Computed values

Y2Zn2Se5 (No. 139); r2SCAN+rVV10; formation energy: -1.3 eV/atom
ZrNiAg2 (No. 2); r2SCAN meta-GGA; formation energy: -0.2 eV/atom
ZrZnBi2 (No. 129); r2SCAN+rVV10; formation energy: -0.1 eV/atom
Ir4Ge3 (No. 12); r2SCAN meta-GGA; formation energy: -0.2 eV/atom